Computed values

SrRh2O6 in P-31m, (11-20) surface, 5.2 Å film / hybrid DFT (HSE06) / calculated band gap 2.0 eV